Calculated properties

BEEF-vdW gives HfZr3In4N8 [I4mm] (remark: doubtful: it includes the strain energy of another functional's geometry) a formation energy referenced to the P4/nmm phases of HfInN2 and ZrInN2 of -1.106 meV/atom. PET-MAD-S 1.6 (machine-learned potential) predicts that Hf3ZrIn4N8 [I4mm] has a formation energy referenced to the P4/nmm phases of HfInN2 and ZrInN2 of -2.048 meV/atom.